{"compound": "B₂H₆ on an otherwise clean Ti(0001) surface", "system": "coverage 0.84 per nm², reacted: split into BH2 (on Ti), BH3 (on Ti) and H (on Ti), 3 B-H bonds opened", "method": "r2SCAN+rVV10", "remark": "the slab's magnetism is unchecked; the slab's magnetism is probably much exaggerated", "E_ads,nl (nonlocal dispersion part of the adsorption energy) [eV]": -0.31}